DFT results

| formula | symmetry | functional | square root of the mean-square Fermi velocity [×10⁶ m/s] | ħω_ln [meV] | Allen–Dynes root-mean-square phonon frequency ω$_2$ [meV] | product λ⟨ω²⟩ of electron-phonon coupling strength and mean-square phonon energy [meV²] | energy below which phonons contribute 50% of the EPC constant λ [meV] | maximum phonon energy [meV] |
|---|---|---|---|---|---|---|---|---|
| LaPd$_2$In | P6$_3$/mmc, no. 194 | r²SCAN | 0.62 | 9.6 | 11 | 47 | 9.8 | 21 |